Simulation summary

crystal & space group & functional & remark & result \\
\hline
triclinic MgGa$_{2}$Te$_{2}$Se$_{2}$ & P1, triclinic & r²SCAN+rVV10 & - & frequency of the highest phonon mode 303 cm-1; highest long-wavelength LO phonon frequency ω$_{LO}$ 303 cm-1; average phonon frequency 153 cm-1; θ$_{D}$ (from mean phonon frequency) 294 K; largest gap in the vibrational density of states (VDOS) 21 cm-1; zero-point energy correction 28.5 meV per atom \\
Ba2ZrTe2S2 & I4/mmm & r²SCAN+rVV10 & may be too low, without LO-TO splitting & frequency of the highest phonon mode 425 cm-1 \\
orthorhombic strontium metavanadate & Pnma, orthorhombic & DFT-r2SCAN & - & frequency of the highest phonon mode 1058 cm-1; average phonon frequency 392 cm-1; θ$_{D}$ (from mean phonon frequency) 753 K; largest gap in the vibrational density of states (VDOS) 58 cm-1; zero-point energy correction 73.0 meV per atom; mass-specific isochoric heat capacity at 298 K 0.578 J/g·K \\
monoclinic C$_{2}$H$_{10}$Li$_{2}$N$_{2}$O$_{8}$S$_{2}$ & C2/c, monoclinic & r²SCAN+rVV10 & - & frequency of the highest phonon mode 3293 cm-1; highest long-wavelength LO phonon frequency ω$_{LO}$ 3290 cm-1; average phonon frequency 1041 cm-1; θ$_{D}$ (from mean phonon frequency) 1996 K; largest gap in the vibrational density of states (VDOS) 1349 cm-1; zero-point energy correction 193.5 meV per atom \\